## ordered W0.5Mo0.5Se0.5S0.5Te (space group P3m1, no. 156), -0.8% [11-20] uniaxial strain
rev-vdW-DF2 results
mean transverse strain: 0.150 %

## Sc2InN3 (space group P4/mmm, no. 123), +4.5% [001] uniaxial strain
PBEsol results
mean transverse strain: -0.978 %

## Ba2SrTi3O9 (space group P4/mmm, no. 123), -0.5% [001] uniaxial strain
PBE results
mean transverse strain: 0.130 %

## Zn3InGaO6 (space group R3m, no. 160), -3% [0001] uniaxial strain
PBE results
mean transverse strain: 0.981 %

## rutile-type CaBr2 (space group P42/mnm), +1% uniaxial strain along [110]
PBEsol results
mean transverse strain: -0.196 %

## La2YLuO6 (space group P3m1, no. 156), +1.5% [11-20] uniaxial strain
PBE results
mean transverse strain: -0.647 %

## GaAl2PAs2 (space group P3m1, no. 156), -1.5% [0001] uniaxial strain
PBE results
mean transverse strain: 0.298 %

## Ni3Zn2Al (space group P4/mmm, no. 123), +1.2% [110] uniaxial strain
PBE results
mean transverse strain: -0.540 %

## LaYAl2O6 (space group R32, no. 155), +1.2% [0001] uniaxial strain
PBEsol results
mean transverse strain: -0.223 %

## InAlPAs (space group P3m1), +4.5% uniaxial strain along [11-20]
PBE results
mean transverse strain: -1.169 %

## CaMg2Bi2 (space group P-3m1), -4.5% uniaxial strain along [11-20]
PBEsol results
mean transverse strain: 1.287 %

## CsPbBr2I (space group P4/mmm, no. 123), +0.8% [110] uniaxial strain
PBEsol results
mean transverse strain: -0.286 %

## LuBa2Cu3O6 (space group P4/mmm, no. 123), +1.6% [001] uniaxial strain
r²SCAN results
mean transverse strain: -0.216 %

## Mg6N2PSb (space group P4/mmm, no. 123), -2.4% [110] uniaxial strain
PBEsol results
mean transverse strain: 0.452 %

## BaMnSb2 (space group I4/mmm, no. 139), +1.5% [110] uniaxial strain
PBEsol results
mean transverse strain: -0.404 %

## ordered AlP0.75Sb0.25 (space group R3m, no. 160), -1% [0001] uniaxial strain
PBE results
mean transverse strain: 0.208 %

## InGaAl2O6 (space group R3), +1.5% uniaxial strain along [11-20]
PBE results
mean transverse strain: -0.409 %

## w-BN, -0.8% [11-20] uniaxial strain
PBE results
mean transverse strain: 0.074 %

## TaSiC2 (space group P63mc), +1.5% uniaxial strain along [1-100]
PBE results
mean transverse strain: -0.326 %

## α-AlPO4, -4.5% [11-20] uniaxial strain
PBEsol results
mean transverse strain: 0.601 %

## MoWAl2N4 (space group P3m1), +1.5% uniaxial strain along [0001]
PBEsol results
mean transverse strain: -0.437 %

## Li2PNbS6 (space group R3, no. 146), -1% [1-100] uniaxial strain
PBE+D3(BJ) results
mean transverse strain: 0.256 %

## ordered PbS0.75Se0.125Te0.125 (space group R-3m, no. 166), -1% [0001] uniaxial strain
PBE results
mean transverse strain: 0.335 %

## LuFeCrO4 (space group R3m), +1.2% uniaxial strain along [0001]
PBE results
mean transverse strain: -0.341 %

## MgZnO2 (space group P-6m2), -0.8% uniaxial strain along [0001]
PBEsol results
mean transverse strain: 0.248 %

## ScGe2SbTe5 (space group P3m1, no. 156), -0.5% [11-20] uniaxial strain
rev-vdW-DF2 results
mean transverse strain: 0.134 %

## CoNi2GeAl2 (space group P4mm, no. 99), +2.4% [110] uniaxial strain
PBE results
mean transverse strain: -0.754 %

## ScCu2InO4 (space group C2/m, no. 12), +3% [001] uniaxial strain
PBEsol results
mean transverse strain: -0.713 %

## ordered Zr0.5Ti0.5N (space group R-3m, no. 166), -2.4% [11-20] uniaxial strain
PBE results
mean transverse strain: 0.618 %

## Fe2SbTe (space group P-6m2, no. 187), +1.6% [0001] uniaxial strain
PBEsol results
mean transverse strain: -0.513 %

## PdNiSi2 (space group P21), -2.25% uniaxial strain along [001]
PBEsol results
remark: doubtful
mean transverse strain: 0.964 %

## Rb3Cl2Br (space group P-6m2), +2.4% uniaxial strain along [0001]
PBE results
mean transverse strain: -0.605 %